Simulation summary

r²SCAN gives Li2Ba3(O2)4 (P-1) a self-trapping energy EST of a hole of 1.40 eV and a depth of the hole polaron level of 2.93 eV.
r²SCAN predicts that the TiTaGeSi3 (13-1) surface (C2) (remark: on the TaGeSi side of (13−1), next to Si and Ta, at a higher saddle than the lowest, with the bond at 1.24 Å) has an ETS for N2 dissociation in r2SCAN of 0.60 eV.